According to LDA (VWN), a thin (100)-oriented layer of SrMgAg (thickness: approx. 9 Å, indexing: ordered cell) has a density of states within about 0.2 eV of the Fermi level of 0.564 states/eV per atom.

According to DFT-r2SCAN, a neutral cadmium-on-gallium antisite (CdGa) in CuCd2GaS4 [Cm, #8] (32-atom supercell) has a computed widest gap near the Fermi level of 0.528 eV and a computed gap between filled and empty levels of 0.000 eV.

At the PET-OMat-S+D3(BJ) (machine-learned potential) level, Ga2SSe2 [Cm, #8] shows a volume of 23.5 Å³ per atom.

At the HSE06+D3 level, a sheet of SrMgBiI [R-3m] (2 layers) shows an ionization potential of 5.31 eV.

According to PET-OMat-S (machine-learned potential), selenium incorporated on the carbon sublattice (SeC) (4-fold site) in Al8C3N4 [R-3m, #166] (1/12 substitution) has a substitution energy of 0.41 eV.

At the r²SCAN+SOC level, the (010) SrAu2Sn2 surface [P2_1/m, #11] (film 9.2 angstroms in thickness) (remark: doubtful: it includes the strain energy of another functional's geometry) shows a surface energy of 0.68 J/m².

According to DFT-PBEsol, a neutral vacant nickel site (VNi) (site 3 of 3) in CoNi3Cu2Al6 [Amm2, #38] (24-atom supercell) has a mean outward shift of the defect site's first shell of neighbours of -0.072 Å and a largest shift of a host atom of 0.074 Å.

According to MACE-MPA-0 (machine-learned potential), Sn substituting for Ga (site 2 of 3) in Mg2CuGa8 [Cmmm] (1 in 24) (remark: doubtful) has a substitution energy of 0.24 eV.

According to HSE12s, the (10-11) AlB2-type TiB2 surface (film 6.1 angstroms in thickness) has a density of states within about 0.2 eV of the Fermi level of 0.268 states/eV per atom.

At the r²SCAN+SOC level, tungsten incorporated on the niobium sublattice (WNb) in NbPt6In [P4/mmm, #123] (1/4 substitution) shows a density of states within about 0.4 eV of the Fermi level of 0.458 states/eV per atom.

According to DFT-PBEsol, the (110) YHfIr2 surface [P4/mmm, #123] (film 9.1 angstroms in thickness) has a work function of 3.93 eV.

At the DFT-PBEsol level, a neutral silver-on-copper antisite (AgCu) (next to 2 Ag, 4 Cu, 2 Ni and 4 Sn) in NiAg5Cu6Sn4 [Pm, #6] (32-atom cell, chemical potentials of the pure elements) shows a defect formation energy of 0.17 eV.